Computed values

- face-centered cubic zirconium: PBEsol lattice constant a 4.465 Å, density 6.807 g/cm³, mean distance to the nearest neighbour 3.157 Å; vs lab value: Zr (α, hcp, P63/mmc): density = 6.5 g/cm³ (298 K)